DFT results

| compound | symmetry | method | reflectance at 450 nm [%] | reflectance at 550 nm [%] | reflectance at 633 nm [%] | reflectance at 650 nm [%] |
|---|---|---|---|---|---|---|
| IrBi2 | P21/c | r2SCAN+rVV10 | 55 | 53 | 51 | 51 |
| Rh2SnAs | P21/m | r²SCAN | 49 | 53 | 55 | 54 |
| AcNiZn2 | No. 63 | r²SCAN | 59 | 55 | 58 | 58 |
| Hf4Fe5Al | No. 123 | r²SCAN | 48 | 50 | 50 | 51 |
| AuSn3Te2 | I4/mmm | r2SCAN+rVV10 | 73 | 71 | 66 | 66 |
| Ti3Pt2Ga3 | P-62m | r²SCAN | 49 | 55 | 59 | 59 |
| manganese monogermanide | No. 191 | r²SCAN | 48 | 51 | 52 | 52 |
| La4SI5 | No. 12 | r2SCAN+rVV10 | 13 | 24 | 33 | 36 |